Simulation summary

At the DFT (r2SCAN) level, monoclinic dialuminum trisulfide (space group #9) shows a magnetization M of 0.00 μB/atom.
According to DFT (r2SCAN), orthorhombic La2PtSi (space group #38) has a magnetization M of 0.00 μB/atom.
At the DFT (r2SCAN) level, chalcopyrite copper aluminium disulphide (space group #122) shows a magnetization M of 0.00 μB/atom.
At the DFT (r2SCAN) level, CeFeB4 (space group Pbam) shows a magnetization M of 0.30 μB/atom.
According to DFT-PBEsol, rock-salt tantalum(IV) carbide has a magnetization M of 0.00 μB/atom.
At the PBE0 level, triclinic AgZr7O16 (space group #1) (remark: the magnetic order is undecided) shows a magnetization M of 0.04 μB/atom.
According to DFT (r2SCAN), orthorhombic ZnPdPt2O6 (space group #65) has a magnetization M of 0.00 μB/atom.
According to DFT (r2SCAN), monoclinic Ag16Hg8MoSi7O32 (space group #3) has a magnetization M of 0.00 μB/atom.
At the hybrid DFT (HSE06) level, Ag16In7B8AsS32 (space group I-4) shows a magnetization M of 0.00 μB/atom.
According to DFT (r2SCAN), hexagonal LaIr3Al2 (space group #191) has a magnetization M of 0.00 μB/atom.
At the DFT (r2SCAN) level, rhombohedral Ni3Pd2 (space group #166) (remark: the magnetic order is undecided) shows a magnetization M of 0.00 μB/atom.
According to DFT (r2SCAN), triclinic Sn8Ge15ReO48 (space group #1) (remark: the magnetic order is undecided) has a magnetization M of 0.02 μB/atom.
At the DFT (r2SCAN) level, orthorhombic MnIr5 (space group #65) shows a magnetization M of 0.35 μB/atom.
At the DFT (r2SCAN) level, tetragonal ordered Mg0.4Zn0.6Se0.2S0.8 (space group #119) shows a magnetization M of 0.00 μB/atom.
According to DFT (r2SCAN), monoclinic Cu4MnTe4 (space group #12) (remark: the magnetic order is undecided) has a magnetization M of 0.46 μB/atom.
Measurements on Fe0.7Ni0.3 (alloy, fcc, Fm-3m) find a saturation moment per atom of 1.16 μB (powder, 5 K, 5 μm single-crystal particles, magnetization curve extrapolation). According to DFT (r2SCAN), tetragonal Fe7Ni3 (space group #123) has a magnetization M of 2.15 μB/atom.
At the r²SCAN+rVV10 level, rock-salt neodymium monoselenide (space group #225) (remark: 4f moments left out) shows a magnetization M of 0.00 μB/atom.
At the r²SCANh level, triclinic Bi15SbO24 (space group #1) shows a magnetization M of 0.00 μB/atom.
At the hybrid DFT (HSE06) level, orthorhombic MgSn2O5 (space group #63) shows a magnetization M of 0.00 μB/atom.
According to r²SCAN+rVV10, orthorhombic Y2CuS (space group #63) has a magnetization M of 0.00 μB/atom.
According to DFT (r2SCAN), trigonal ZrCu2P2 (space group #164) has a magnetization M of 0.00 μB/atom.
According to r²SCANh, triclinic LiCu15Cd8Si8Se24S8 (space group #1) has a magnetization M of 0.00 μB/atom.
According to r²SCAN+U, orthorhombic Sr16MnV7O32 (space group #47) (remark: the magnetic order is undecided) has a magnetization M of 0.00 μB/atom.
According to DFT (r2SCAN), orthorhombic Y2Ni2Bi (space group #65) has a magnetization M of 0.00 μB/atom.